BaSr2AsN [P4/mmm, no. 123]
functional: r²SCAN+rVV10
imaginary part of the interband dielectric function at 3 eV: 7.0
imaginary part of the interband dielectric function at 5 eV: 5.2